DFT results

1. C₄O₂Se₄ [P2₁/c], -0.75% biaxial strain in the (010) plane: rVV10 mean electron mass 1.67 m_e
2. CdBi₂O₆ [P3̄1m]: WC (remark: doubtful: it includes the strain energy of another functional's geometry) energy of formation -0.79 eV/atom
3. ZrCo₂In [Fm3̄m]: r2SCAN meta-GGA net moment 0.29 μB/atom
4. PbTiAs₂O₈ [C2/m], +4.5% biaxial strain in the (010) plane: DFT (PBEsol) mean electron mass 1.15 m_e
5. MnFePtNi [Imm2]: MACE-MPA-0 (machine-learned potential) bulk modulus 177 GPa
6. Ta7Ge [Pm-3], on the lattice of V7Ge: DFT (PBEsol) bulk modulus 557 GPa
7. Mg₂ScNbO₆ [Fm3̄m]: DD-PBE0 computed smallest direct gap 2.625 eV
8. TiAu₆Sn [C2/m], +2.25% biaxial strain in the (001) plane: r2SCAN meta-GGA longest distance from Au to its first shell of neighbours 3.087 Å, strain normal to the (001) plane -3.659 %
9. Pd₅Au₂Cu [I4/mmm], +0.75% uniaxial strain along [100]: r2SCAN meta-GGA volume 15.3 Å³/atom
10. InSeCl [P3m1]: TASK (remark: doubtful) hole mass (harmonic mean over directions) 0.525 m_e
11. NbZr₂Ru₄Ge₂Si₂ [Immm]: PET-OMAD-S (machine-learned potential) lowest optical phonon at the zone centre (negative if imaginary) 101.1 cm⁻¹
12. FeCo₄Pt [P6/mmm], +4.5% shear strain between [0001] and [11-20]: HSE06 hybrid DFT net moment 1.88 μB/atom
13. Mg₄TeSeS₁₀ [P1̄], at 3 GPa: SCAN density of states within about 0.4 eV of the Fermi level 0.193 states/eV per atom
14. Nb₂CSb MAX phase: OFR2 energy of formation -0.51 eV/atom
15. LaZrPd₆ [P4/mmm], +1.5% uniaxial strain along [100]: r2SCAN meta-GGA computed band gap 0.00 eV
16. AcAuTeO₆ [P312]: DFT (PBEsol) volume 15.1 Å³/atom
17. Pb2HgS2Cl2 [C2/m], +3% biaxial strain in the (001) plane: HSE06 hybrid DFT computed smallest direct gap 3.170 eV, energy relative to the unstrained cell 7.913 meV/atom, mean in-plane stress, positive in tension 1.260 GPa
18. V2MoO8 [Cmm2], +1.5% uniaxial strain along [100]: DD-r2SCANH computed smallest direct gap 2.681 eV
19. CsHg2GaTe4 [I222], on the lattice of CsHg2InTe4: DD-r2SCANH computed band gap 2.31 eV
20. Hf₂ZrN₂ [R3m]: r2SCAN-L energy of formation -1.58 eV/atom
21. WMoSSe3 [Pm], +0.8% uniaxial strain along [010]: r2SCAN+D3(BJ) lattice constant a 5.647 Å, lattice constant b 3.294 Å, lattice constant c 12.88 Å, density 7.605 g/cm³, mean distance to the nearest neighbour 2.465 Å, shortest distance from Mo to its first shell of neighbours 2.408 Å
22. Rb₃KCu₂As₂ [Pm], on the lattice of Rb3KCu2P2: HSE06 hybrid DFT mean distance to the nearest neighbour 2.892 Å, mean distance from the As site to its 2 nearest neighbours 2.330 Å
23. TiTa₂VS₈ [P2/m], on the lattice of HfTa2VS8: r2SCAN+D3(BJ) net moment 0.17 μB/atom
24. TaMoIr₂Co₄ [Cmmm], +1.5% uniaxial strain along [001], other dimensions held: r2SCAN meta-GGA net moment 0.30 μB/atom